* monoclinic K2TiCl2I4 in C2/m, No. 12: HSE06 calculated smallest direct gap 1.844 eV, hole effective mass (harmonic mean over directions) 0.897 mₑ
* pyrochlore Lu2Hf2O7 in Fd-3m, No. 227: HSE06 calculated smallest direct gap 4.242 eV
* monoclinic ZrS2 in P21/m, No. 11: PBEsol calculated smallest direct gap 1.057 eV
* monoclinic BaTaNbO6 in Cm, No. 8, +1.5% uniaxial strain along [001]: r²SCAN+SOC calculated smallest direct gap 4.219 eV